Calculated properties

1. bare Ru(0001), reaction Ru(tmm)(CO)3 → C7H5O3Ru* + H* (by C-H scission; Ru(tmm)(CO)3 = tricarbonyl(trimethylenemethane)ruthenium) at a full inhibitor layer of butylamine (bound by BuNH2 → C4H10N* + ½ H2; 2.5 per nm²), 1.57 nm² cell: r2SCAN+rVV10 (remark: not checked against measurements; the inhibitors move aside, over an unknown barrier) final-state energy with products adsorbed, relative to reactants at infinite separation -0.72 eV
2. bare TiN(100), reaction Ru(EtCp)2 → C14H17Ru* + H* (by C-H scission, on the surface's metal atoms; Ru(EtCp)2 = bis(ethylcyclopentadienyl)ruthenium) at a full inhibitor layer of benzaldehyde (bound by benzaldehyde → benzaldehyde*; 2.2 per nm²), less one molecule per cell,, 1.78 nm² cell: r2SCAN+rVV10 (remark: not checked against measurements; its electronic state is in doubt; other bonds change too) final-state energy with products adsorbed, relative to reactants at infinite separation -0.60 eV
3. amorphous MoO3 with 4.1 OH per nm² (a model of molybdenum's native oxide), reaction O-[C4H12NSi]* + HfCl4 → O-HfCl3* + [C4H12NSi]Cl at a full inhibitor layer of bis(dimethylamino)dimethylsilane (bound by SiMe2(NMe2)2 + H* → SiC4H12N* + C2H7N; 2.0 per nm²), less one molecule per cell,, 1.46 nm² cell: rev-vdW-DF2//r2SCAN+rVV10 (remark: not checked against measurements; a surface atom is drawn up, over an unknown barrier; one patch of a glass that a learned potential made; the reference layer relaxed to a lower form) final-state energy with products adsorbed, relative to reactants at infinite separation -0.62 eV, ΔEr for non-interacting reactants going to non-interacting products -0.16 eV
4. aminated monoclinic HfO2(001) surface with 3.8 NH2 and 3.8 OH groups per nm² (all in bridging sites), reaction Mo(CO)6 → MoC6O6* (in which its C bonds to the surface's O), 1.06 nm² supercell: ωB97M-V//r2SCAN+rVV10 (remark: not checked against measurements; the slab has a lower form) final-state energy with products adsorbed, relative to reactants at infinite separation -0.24 eV
5. distorted cubic TaN(100), bare, reaction HfCp2Cl2 → C10H9Cl2Hf* + H* (by C-H scission, with the H going to the surface's N; HfCp2Cl2 = dichlorobis(cyclopentadienyl)hafnium), 1.54 nm² supercell: RPBE//r2SCAN+rVV10 (remark: not checked against measurements; a structure isn't fully relaxed; its electronic state is in doubt; the ideal slab's distortion is peculiar to this cell) reaction energy to the adsorbed products relative to the separated reactants (annealed surface) 0.22 eV
6. W(110), with half a layer of O in threefold hollows (2×1), reaction MoCl5 → MoCl4* + Cl*, 1.13 nm² cell: r2SCAN+rVV10 (remark: not checked against measurements) final-state energy with products adsorbed, relative to reactants at infinite separation -3.96 eV
7. a-SiO2 with an OH site density of 4.1 sites/nm², reaction O-H* + RuCpEt(CO)2 → O-Ru(C5H5)(CO)2* + C2H6 (RuCpEt(CO)2 = dicarbonyl(cyclopentadienyl)(ethyl)ruthenium) at a full inhibitor layer of acetic acid (bound by AcOH + OH* → C2H3O2* + H2O; 3.4 per nm²), 1.45 nm² supercell: rev-vdW-DF2//r2SCAN+rVV10 (remark: not checked against measurements; a spectator ligand has slipped on or left its metal; one patch of a glass that a learned potential made; the slab has a lower form) final-state energy with products adsorbed, relative to reactants at infinite separation 0.67 eV
8. adsorbate-free (111) surface of CoSi2 whose outermost trilayer is Si-Co-Si, reaction MoO2Cl2 → MoO2Cl* + Cl* at a full inhibitor layer of (dimethylamino)trimethylsilane (bound by SiMe3(NMe2) → SiC5H14N* + H*; 2.7 per nm²), 1.10 nm² supercell: rev-vdW-DF2//r2SCAN+rVV10 (remark: not checked against measurements; the inhibitors move aside, over an unknown barrier) final-state energy with products adsorbed, relative to reactants at infinite separation -1.28 eV